* RbBeCl3 [Cmc21], +0.8% uniaxial strain along [001]: r2SCAN (remark: without LO-TO splitting) highest-frequency Γ mode without LO–TO splitting 627 1/cm
* tetragonal Cs2CaMgSb2 [No. 115]: r2SCAN0 calculated direct band gap 2.707 eV
* hexagonal ZrPtIn [No. 189]: r2SCAN incompressibility 154 GPa
* cubic ScAgPtZn [No. 216]: HSE06 (remark: without LO-TO splitting) highest-frequency Γ mode without LO–TO splitting 235 1/cm
* PtCu2Al [Pmm2]: PET-OMat-S (machine-learned potential) (remark: without LO-TO splitting) highest-frequency Γ mode without LO–TO splitting 295 1/cm
* trigonal Pt3S4Se2 [No. 156]: r2SCAN+rVV10 E_f -0.48 eV per atom
* cubic Ag3Ge [No. 221]: PBEsol mean density of states in a window of roughly ±0.2 eV centred on E_F 0.311 states/eV per atom, mean Fermi speed 10.57 10⁵ m/s, polycrystalline shear modulus in the Voigt-Reuss-Hill approximation 26.18 GPa, E_Hill 72.71 GPa, stiffness matrix element C11 131.6 GPa, stiffness matrix element C12 97.71 GPa
* monoclinic Fr2Tl2I3Br [No. 6], under uniaxial strain of +2% in the [001] direction: LC-ωPBE calculated band gap 8.34 eV